First-principles data

solid Si2H6S (SMILES [SiH3]S[SiH3]), molecular crystal, space group Pbcn, 8 formula units per primitive cell by rev-vdW-DF2 -> mean bond length ⟨d(Si–S)⟩ 2.168 Å, smallest intermolecular S–Si separation 3.43 Å, shortest intermolecular Si···Si distance 4.07 Å, smallest intermolecular Si–H separation 3.12 Å